DFT results

Formula & Space group & Case & Functional & Remark & Result \\
\hline
Al3Sc & Pm-3m & randomly placed Ir atoms on Al sites, 12.0 per 100 lattice sites, or 16% of the Al sites & r2SCAN on PBEsol geometries & - & electronic density of states at the Fermi energy, N(EF) 0.39 states/(eV atom) \\
Zr on W's site in amorphous W2C & - & mean over sites & DFT (r2SCAN) & not checked against measurements; a learned potential made the glass & substitution energy with bulk Zr and bulk W as reference states -1.25 eV \\
W adatom on Zr(0001) & - & - & transition-state theory on PBEsol & the same calculation in r2SCAN+rVV10 missed its lab check on barriers; functionals disagree on its spin; the prefactor is assumed, and may be tenfold off & rate per path of the adatom exchange mechanism with a surface-layer atom at 25 °C 6.7e+06 s⁻¹; rate per path of the adatom exchange mechanism with a surface-layer atom at 100 °C 8.2e+07 s⁻¹; rate per path of the adatom exchange mechanism with a surface-layer atom at 250 °C 1.4e+09 s⁻¹; rate per path of the adatom exchange mechanism with a surface-layer atom at 400 °C 7e+09 s⁻¹ \\
amorphous Ga-Zn oxide (Ga:Zn = 1:1) & - & Ga atom (bonded to 5 O; to 4 O without the defect; 3.71 Å from the defect) at interstitial H (charge -1; as a hydroxyl; nearest metals Zn at 2.4 Å, Ga at 2.5 Å, Ga at 2.6 Å, Zn at 2.7 Å and Ga at 3.0 Å) & HSE06 on r2SCAN geometries & such values missed their lab check; a learned potential made the glass; metals trap two of the electrons; includes a lasting rearrangement of the glass & NQCC C_Q for Ga-71 13.2 MHz \\
H_i point defect near the interface of a-La2O3 on a-HfO2 & - & 0.7 Å into the amorphous La2O3 from interface 1, bonded to 1 O at charge +1, bonded to 1 Hf + 2 La at charge -1, Fermi level at the VBM of amorphous La2O3, against H2 molecules & DFT (r2SCAN) & one site in one model; its depth differs with its charge; not checked against measurements & formation energy of the defect with charge q = +1 -1.63 eV \\
6-cation-layer free-standing (001) slab of α-PbO2-structured TiO2 (Pbcn) & - & indexed on a 4.5 × 5.5 × 4.9 Å cell, 2×1 cell, with 2 HF taken up on each face per 50 Å² cell & LDA on r2SCAN+rVV10 geometries & not checked against measurements; these methods wrongly put other TiO2 phases below rutile & energy with respect to bulk rutile (P42/mnm) and gas-phase HF at 0 K 0.0 meV per cation; bulk transformation energy from rutile (P42/mnm) to the polymorph from which the slab was cut -28.2 meV per cation \\
H at an O vacancy near the interface of Al-doped HfO2/SiO2 on Si(001) & - & 0.5 Å into the amorphous SiO2 from interface 2, the first interface of SiO2 with HfO2 & HISS & one site in one model; includes a wider rearrangement of the stack; not checked against measurements & hydrogen binding energy (positive when bound, relative to the free atom) for a charge-conserving reaction at q = +1 4.25 eV; dissociation energy to release a free H atom with the Fermi level at the VBM of Si (positive if bound) 3.02 eV; BE relative to gas-phase atomic H (EF = (EC + EV)/2 of Si, positive = favorable binding) 2.31 eV \\
SiCl4 adsorbed on Si-terminated Mo3Si(110) precovered with 8.9 O per nm² & - & 1.35 nm² cell & RPBE//rev-vdW-DF2 & the same calculation in rev-vdW-DF2 missed its lab check on clean surfaces; the layer has a lower arrangement that the search missed & chemisorption or physisorption energy (negative if bound) 0.26 eV; change in adsorption energy relative to the clean surface (positive = weaker binding) -0.04 eV \\
AlN(0001), with OH on three in four of the top Al atoms and H2O on the rest & - & etch step *Al + *OH + HCl(g) → *Al-Cl + H2O(g) (HCl turning OH into H2O), 1.00 nm² cell & rev-vdW-DF2//r2SCAN+rVV10 & not checked against measurements; a higher saddle may lie on the way; other bonds change too; the polar slab has an unscreened field; the saddle covers only a later part of the step; the saddle covers only part of the step; the saddle may be that of another motion; the surface is metastable, as it has a lower form & reverse activation energy relative to the adsorbed products 0.13 eV \\
amorphous InGaZnO4 of low density (5.24 g/cm³) & - & O atom (neighbours Zn at 2.06 Å (which has 4 O), In at 2.16 Å (5 O), In at 2.21 Å (3 O), In at 2.22 Å (5 O); 3.08 Å from the defect) at an O vacancy holding one H (charge 0; as H on metal; the missing O was bonded to 2 In and 1 Ga; nearest metals Ga at 1.9 Å, In at 2.3 Å, In at 2.4 Å, In at 2.9 Å and Ga at 3.2 Å) & HSE06 on r2SCAN geometries & not checked against measurements; a learned potential made the glass; this form is never the stable one in HSE06 & Fermi contact coupling A_iso of ¹⁷O -137 MHz; smallest-magnitude principal component of the oxygen-17 hyperfine interaction -122 MHz; principal value of A(¹⁷O) with the second-largest magnitude -122 MHz; largest-magnitude principal value of the ¹⁷O hyperfine tensor -168 MHz \\
parallel bilayer of MgI2 in AbC CaB stacking & - & sites lettered from the bottom, anions in capitals & rev-vdW-DF2 & not checked against measurements; sensitive to the choice of valence shells & bilayer energy minus that of the AbC AbC stacking sequence 69.93 meV per unit cell; vdW gap d_vdW (atomic plane to atomic plane) 4.168 Å \\
a-HfO2 (6.7 F/nm²) & - & Cl atom (bonded to 2 F, and to O of the surface) of intact adsorbed ClF3, coverage 0.84 per nm² & PBEsol ΔSCF on r2SCAN+rVV10 geometries & its lab check passed, but had no case like this; one small patch, and a learned potential made the glass; the surface is metastable, as it has a lower form; partly dissociated, with a bond stretched by over 18%; at best metastable, as a reacted form is lower; less sure, as electrons probably drifted into a level that the hole pulls down & Cl 2p3/2 core-level binding energy (CLBE, from the surface's pre-adsorption vacuum level, aligned to one measured peak) 209.41 eV \\